HSE06 on r²SCAN geometries predicts that an O atom (neighbours Ga at 1.93 Å (which has 4 O), Zn at 1.94 Å (4 O), Ga at 2.16 Å (4 O), In at 2.17 Å (5 O); 2.1 Å from the defect) at an O vacancy (charge +1; the missing O was bonded to 1 Ga and 2 Zn; nearest metals Zn at 1.8 Å, Ga at 1.8 Å, Zn at 2.3 Å, Zn at 2.6 Å and Zn at 3.2 Å) in amorphous form of InGaZnO₄ (remark: not checked against measurements; a learned potential made the glass; it may ionize in a larger cell; this form is never the stable one in HSE06) has an oxygen-17 isotropic hyperfine coupling (HFC) of -65.9 MHz, a smallest-magnitude ¹⁷O A-tensor principal component of -56.4 MHz, an intermediate-magnitude ¹⁷O A-tensor principal component of -56.6 MHz and a ¹⁷O HFC tensor principal value of greatest magnitude of -84.8 MHz.
HSE06 on r²SCAN geometries predicts that an O atom (neighbours Ga at 1.82 Å (which has 4 O), Zn at 1.92 Å (2 O), In at 2.07 Å (5 O); 3.2 Å from the defect) at an O vacancy (charge +1; the missing O was bonded to 1 Ga and 3 Zn; nearest metals Zn at 1.7 Å, Zn at 1.7 Å, Zn at 2.5 Å, Ga at 2.8 Å and Zn at 3.1 Å) in amorphous In-Ga-Zn oxide (In:Ga:Zn = 1:3:6) (remark: not checked against measurements; a learned potential made the glass; this form is never the stable one in HSE06) has an oxygen-17 isotropic hyperfine coupling (HFC) of -50.2 MHz, a smallest-magnitude ¹⁷O A-tensor principal component of -42.6 MHz, an intermediate-magnitude ¹⁷O A-tensor principal component of -43.0 MHz and a ¹⁷O HFC tensor principal value of greatest magnitude of -65.0 MHz.
HSE06 on r²SCAN geometries gives an O atom (neighbours Zn at 1.94 Å (which has 3 O), Zn at 1.96 Å (4 O), Zn at 1.97 Å (4 O), Zn at 2.06 Å (4 O); 3.21 Å from the defect) at an O vacancy (charge +1; the missing O was bonded to 4 Zn; nearest metals Zn at 1.8 Å, Zn at 2.0 Å, Zn at 2.2 Å, Zn at 2.7 Å and Zn at 3.6 Å) in amorphous ternary oxide containing gallium and zinc in a mole ratio of 1 to 5 (remark: not checked against measurements; a learned potential made the glass; this form is never the stable one in HSE06) an oxygen-17 isotropic hyperfine coupling (HFC) of -37.4 MHz, a smallest-magnitude ¹⁷O A-tensor principal component of -28.7 MHz, an intermediate-magnitude ¹⁷O A-tensor principal component of -29.1 MHz and a ¹⁷O HFC tensor principal value of greatest magnitude of -54.5 MHz.
r²SCAN predicts that an O atom (neighbours Ga at 1.82 Å (which has 3 O), Zn at 1.87 Å (4 O), Zn at 1.95 Å (4 O); 3.23 Å from the defect) at an O vacancy holding one H (charge 0; as H on metal; the missing O was bonded to 1 Ga and 3 Zn; nearest metals Zn at 1.8 Å, Ga at 1.8 Å, Zn at 2.9 Å, Zn at 3.4 Å and Zn at 3.4 Å) in a-InGaZnO (In:Ga:Zn = 1:1:2) (remark: not checked against measurements; a learned potential made the glass; this form is never the stable one in HSE06) has an oxygen-17 isotropic hyperfine coupling (HFC) of -46.6 MHz, a smallest-magnitude ¹⁷O A-tensor principal component of -28.0 MHz, an intermediate-magnitude ¹⁷O A-tensor principal component of -28.8 MHz and a ¹⁷O HFC tensor principal value of greatest magnitude of -83.1 MHz.